Simulation summary

crystal  symmetry  system  method  result
ruthenium aluminum boride (Ru$_{4}$Al$_{3}$B$_{2}$)  P4/mmm, no. 123  n-type conduction  HSE06+SOC  Seebeck coefficient at 300 K (doping 1e+21 per cm³) -1 μV/K
uranium vanadium selenide (UV$_{2}$Se$_{6}$)  C2/m, no. 12  -  HSE06  calculated band gap 0.88 eV